DFT results

Ca₂RuRhO₆ (1 1 0) surface in No. 12, film 8.9 angstroms in thickness; r2SCAN; mean density of states in a window of roughly ±0.2 eV centred on EF 0.283 states/eV per atom; spin polarisation near the Fermi level 27.85 %; maximum spin magnetic moment on a single atom 1.301 Bohr magnetons
hafnium(IV) sulfide (HfS₂) in No. 166, isolated sheet, 2 layers thick; rVV10; cleavage energy Ecl 0.38 J/m^2
Cd₅ZnSe₅Te in No. 25, Sb substituting for Cd (Sb_Cd) (site 5 of 5), sublattice concentration 1/10; SevenNet-l3i5+D3(BJ) (machine-learned potential); substitution energy 1.69 eV
HfRh₂Zn in No. 225, neutral interstitial H atom (Hᵢ), simulation box of 32 atoms; HSE06; mean density of states in a window of roughly ±0.4 eV centred on EF 0.226 states/eV per atom